DFT results

When an As substitutional on C (As$_\text{C}$) (next to 3 H) in H$_{6}$NC$_{2}$OCl (space group P2$_{1}$/m, No. 11) (1 of 8 replaced) is calculated with LDA, the total spin magnetic moment of the cell is 1 μ_B and the maximum site-projected spin moment is 0.518 μ_B. When a neutral As vacancy (V$_\text{As}$) (site 4 of 5) in In$_{2}$Al$_{5}$P$_{2}$As$_{5}$ (space group Cm, No. 8) (42-atom simulation cell) is calculated with LDA (remark: doubtful), the total spin magnetic moment of the cell is 0.494 μ_B and the maximum site-projected spin moment is 0.031 μ_B. We ran HSE06 on Zn substituting for Ta in KTaO3 (space group Pm-3m) (1 in 8) (remark: doubtful) and found that its total spin magnetic moment of the cell is 0.250 μ_B and its maximum site-projected spin moment is 0.025 μ_B. When a Re substitutional on Si (Re$_\text{Si}$) (site 1 of 2) in silica (space group Ibam, No. 72) (1 of 12 replaced) is calculated with LDA, the total spin magnetic moment of the cell is 1 μ_B and the maximum site-projected spin moment is 0.725 μ_B. When Rb substituting for Sr in SrCa3O4 (space group Pm-3m) (1 in 8) is calculated with r2SCAN+D3(BJ), the total spin magnetic moment of the cell is 1 μ_B and the maximum site-projected spin moment is 0.160 μ_B. We ran r2SCAN on a vanadium substitutional on Mo (site 3 of 3) in a sheet of W$_{2}$Mo$_{3}$S$_{2}$Se$_{8}$ (1 of 6 replaced) (remark: doubtful) and found that its total spin magnetic moment of the cell is 1 μ_B. We ran PBEsol+SOC on a Mn substitutional on Si (Mn$_\text{Si}$) in chalcopyrite zinc silicon arsenide (1 of 10 replaced) and found that its total spin magnetic moment of the cell is 3.011 μ_B, its maximum site-projected spin moment is 3.318 μ_B and its maximum absolute site-resolved orbital moment m$_{orb}$ is 0.025 μ_B. When a K substitutional on Sc (K$_\text{Sc}$) in thortveitite (scandium disilicate) (1 of 6 replaced) is calculated with r2SCAN, the total spin magnetic moment of the cell is 2 μ_B and the maximum site-projected spin moment is 0.272 μ_B. When a Cd substitutional on In (Cd$_\text{In}$) in YTl$_{2}$InBr$_{6}$ (space group R3, No. 146) (1 of 4 replaced) is calculated with LDA (remark: doubtful), the total spin magnetic moment of the cell is 0.000 μ_B and the maximum site-projected spin moment is 0.000 μ_B. When a P substitutional on Se (P$_\text{Se}$) in CdInAlSe$_{4}$ (space group I$\bar{4}$, No. 82) (1 of 20 replaced) is calculated with r2SCAN, the total spin magnetic moment of the cell is 1 μ_B and the maximum site-projected spin moment is 0.475 μ_B. When an Al substitutional on Tl (Al$_\text{Tl}$) in HCuTlSeO$_{5}$ (space group P2$_{1}$/m, No. 11) (1 of 4 replaced) is calculated with BEEF-vdW (remark: not the ground state), the total spin magnetic moment of the cell is 2 μ_B and the maximum site-projected spin moment is 0.508 μ_B. When a neutral Sr vacancy in Sr2MgPoO6 (space group C2/m) (30-atom cell) is calculated with WC, the total spin magnetic moment of the cell is 2 μ_B and the maximum site-projected spin moment is 0.277 μ_B.